Calculated properties

Task: estimate the DD-r²SCANH result for a neutral O interstitial in NaSrRhF6 (P312) (27-atom cell).
Answer: theoretical largest energy gap near the Fermi level 5.050 eV, theoretical electronic gap between occupied and empty levels 5.050 eV, total magnetization of the cell 2 μ_B and largest atomic spin magnetic moment 1.038 μ_B

Q: What does rVV10 give for a substitutional Cu impurity at the Mo site in molybdenite (moly disulfide) (P6₃/mmc) (12.5% Cu) (remark: doubtful)?
A: The total magnetization of the cell is 0.250 μ_B and the largest atomic spin magnetic moment is 0.056 μ_B.

Task: estimate the MACE-MPA-0 (machine-learned potential) result for BaSrCuSi₂O₇ (P2₁).
Answer: average volume per atom 15.1 Å3/atom

Task: estimate the TASK result for a substitutional Ag impurity at the Pd site in PdSe₂O₅ (C2/c) (1 in 4).
Answer: total magnetization of the cell 0.998 μ_B and largest atomic spin magnetic moment 0.445 μ_B